Calculated properties

Compound & Space group & Case & Theory & Remark & Result \\
\hline
Ti3SiC2 & P63/mmc & Rh migration by the interstitial mechanism & RPBE on r2SCAN geometries & not checked against measurements & migration barrier within the (001) plane 0.35 eV; E$_{m}$ (3D), upper bound 8.00 eV; formation energy of the highest transition state for Rh migration, referenced to bulk Rh 0.45 eV \\
IrAl & Pm$\bar{3}$m & vacancy-mediated Os diffusion, starting from an Os_Al–V_Al pair, whose minimum-energy arrangement puts Os on the Ir sublattice & optB86b-vdW on r2SCAN geometries & not checked against measurements; an upper bound; activation energies built on it missed their lab check & barrier to long-range 3D migration 2.10 eV; energy of the highest solute–vacancy exchange transition state above the lowest-energy solute–vacancy pair 1.84 eV \\
WSi$_{2}$ & I4/mmm & vacancy-mediated Ga diffusion, substituting for Si, as a complex with a vacant Si site & RPBE on r2SCAN geometries & not checked against measurements; activation energies built on it missed their lab check & migration barrier within the (001) plane 0.66 eV; E$_{m}$ (3D), upper bound 1.29 eV; energy of the highest solute–vacancy exchange transition state above the lowest-energy solute–vacancy pair 0.38 eV \\
cubic Y$_{2}$O$_{3}$ & - & Be interstitial migration, path: the lowest for long-range travel, charge +2 & DFT (r2SCAN) & not checked against measurements & barrier height for migration 2.02 eV \\
diffusion of the pair of substitutional Zn and a vacancy on Ni sites along the Σ5 (310)[001] symmetric tilt grain boundary in CsCl-type NiAl & - & - & DFT-PBEsol & not checked against measurements; a lower path may exist & E$_{m}$ along [001] 1.46 eV; E$_{m}$ along [1$\bar{3}$0] 3.65 eV; excess migration barrier over bulk for the easiest direction -1.21 eV; migration barrier in the easiest direction minus the bulk's, plus the segregation energy -2.38 eV \\
CuAl$_{2}$ & I4/mcm & vacancy-mediated vanadium diffusion, substituting for Al, as a complex with a vacant Al site & optB86b-vdW on r2SCAN geometries & not checked against measurements; an upper bound; activation energies built on it missed their lab check & migration barrier within the (110) plane 1.17 eV; E$_{m}$ (3D), upper bound 2.15 eV; energy of the highest solute–vacancy exchange transition state above the lowest-energy solute–vacancy pair 1.15 eV \\
c-BN & - & Pt interstitial migration, path: the lowest for long-range travel, charge 0 & hybrid DFT (HSE06) & not checked against measurements & barrier height for migration 4.12 eV; migration volume ΔV$_{m}$ = ∂E$_{m}$/∂P -1.1 Å3; biaxial strain sensitivity of the activation energy for migration, (001) plane, tension positive, signed minimum over orientations -14 meV/%; dE_m/dε for in-plane biaxial strain, (001) plane (ε > 0 in tension, max. over orientations) 104 meV/%; lowest (signed) strain coefficient of the migration energy among orientations, under uniaxial tension along [110] -19 meV/%; maximum strain derivative of the migration barrier over orientations, uniaxial stress along [110] (tensile strain positive) 59 meV/% \\
diffusion of the pair of substitutional Mn and a vacancy on Si sites in bulk C54 TiSi2 & - & - & DFT (r2SCAN) & not checked against measurements & migration energy (E$_{m}$) 0.90 eV \\
NbAl$_{3}$ & I4/mmm & vacancy-mediated Ta diffusion, substituting for Al, as a complex with a vacant Al site & PBEsol on r2SCAN geometries & not checked against measurements; an upper bound; activation energies built on it missed their lab check & migration barrier within the (001) plane 1.24 eV; E$_{m}$ (3D), upper bound 1.74 eV; energy of the highest solute–vacancy exchange transition state above the lowest-energy solute–vacancy pair 1.04 eV \\
ZrC & Fm-3m & Au migration by the vacancy mechanism, on Zr's site, paired with a vacancy of Zr & optB86b-vdW on r2SCAN geometries & not checked against measurements; an upper bound; a lower path may be missing; activation energies built on it missed their lab check & barrier to long-range 3D migration 5.54 eV; energy of the highest solute–vacancy exchange transition state above the lowest-energy solute–vacancy pair 4.72 eV \\
diffusion of the pair of substitutional Cl and a vacancy on Ni sites in bulk MnP-type NiSi & - & - & DFT (r2SCAN) & not checked against measurements; the defect's lowest form includes an antisite, and might come apart & migration energy (E$_{m}$) 2.32 eV \\
Ir & Fm-3m & Cd migration by the vacancy mechanism, on Ir's site, paired with a vacancy of Ir & optB86b-vdW on r2SCAN geometries & not checked against measurements & barrier to long-range 3D migration 2.51 eV; energy of the highest solute–vacancy exchange transition state above the lowest-energy solute–vacancy pair 0.83 eV; solute–vacancy binding energy (positive = attractive) 0.25 eV \\
the Si vacancy on Si-terminated C40 NbSi2(10-11) & - & top atoms shifted to the lowest form found in the cut's own cell & DFT-PBEsol & the same calculation in r2SCAN missed its lab check on pure metals' adatoms; a lower path may exist; this form of the face wouldn't be stable in equilibrium & migration barrier parallel to [010] 1.11 eV; effective diffusion barrier along [010], formation energy plus migration barrier, stoichiometric crystal at 300 °C 1.45 eV; migration energy in the [010] direction referenced to the lowest metastable state on the path 1.11 eV; energy of the saddle point for diffusion in the [010] direction with respect to the unreconstructed defect 1.08 eV; energy barrier to migration at right angles to [010] 1.20 eV; ΔE$_{f}$ + ΔE$_{m}$ for diffusive transport perpendicular to [010], stoichiometric crystal at 300 °C 1.55 eV \\
diffusion of the interstitial F in bulk RuAl & - & - & DFT (r2SCAN) & this method missed its lab check & migration energy (E$_{m}$) 0.12 eV \\
Ni adatom on Ni/Si-terminated δ-Ni2Si(101) & - & unreconstructed surface, lowest-energy termination & RPBE & the same calculation in r2SCAN missed its lab check on pure metals' adatoms; uses lower magnetic states in which it wasn't relaxed & migration barrier parallel to [010] 0.67 eV; effective diffusion barrier along [010], formation energy plus migration barrier, stoichiometric crystal at 300 °C 1.16 eV; migration energy in the [010] direction referenced to the lowest metastable state on the path 0.21 eV \\
Ru$_{2}$Al$_{3}$ & I4/mmm & vacancy-mediated Mg diffusion, substituting for Al, as a complex with a vacant Al site & optB86b-vdW on r2SCAN geometries & not checked against measurements; an upper bound; activation energies built on it missed their lab check & migration barrier within the (001) plane 0.98 eV; E$_{m}$ (3D), upper bound 3.42 eV; energy of the highest solute–vacancy exchange transition state above the lowest-energy solute–vacancy pair 0.50 eV \\